Q: What does DD-PBE0 on HSE06 geometries give for an oxygen–hydrogen defect pair (O_i–H_i) in low quartz (silica) (charge 0, spin 1/2, about C1 symmetry, nucleus: O with 1 H at 0.98 Å and 1 Si at 1.95 Å, part of the defect and with the most spin)?
A: The isotropic part of the ¹⁷O hyperfine tensor is -62.6 MHz, the oxygen-17 anisotropic hyperfine constant b, defined by A∥ = a + 2b is -129 MHz, the oxygen-17 quadrupole coupling constant (QCC) is 11.3 MHz and the local spin population from Voronoi analysis is 0.741 electrons.

Q: What does DD-PBE0 on HSE06 geometries give for a cobalt dopant on a hafnium site in monoclinic hafnium oxide (charge -2, spin 3/2, about C1 symmetry, nucleus: O with 3 Hf at 2.09 to 2.20 Å and 1 Co at 2.27 Å, 2.27 Å from the atom with the most spin)?
A: The isotropic part of the ¹⁷O hyperfine tensor is -8.58 MHz, the oxygen-17 anisotropic hyperfine constant b, defined by A∥ = a + 2b is -2.36 MHz, the oxygen-17 quadrupole coupling constant (QCC) is 0.34 MHz and the local spin population from Voronoi analysis is 0.030 electrons.